Simulation summary

Formula & Symmetry & Method & Result \\
\hline
palladium diselenide & Pa-3, cubic & GGA-PBE & density of states within about 0.4 eV of the Fermi level 0.566 states/eV per atom \\
strontium zirconium niobium oxide (Sr$_3$Zr$_2$NbO$_9$) & P-3m1, trigonal & SevenNet-l3i5 (machine-learned potential) & volume 14.4 Å³/atom \\